crystal  symmetry  theory  remark  alloy formation enthalpy from the Imm2 parent compounds Al<sub>5</sub>N<sub>2</sub>P<sub>3</sub> and Al<sub>5</sub>N<sub>2</sub>Sb<sub>3</sub> [meV per atom]
monoclinic Al<sub>5</sub>N<sub>2</sub>PSb<sub>2</sub>  Cm  r2SCAN  doubtful  38.46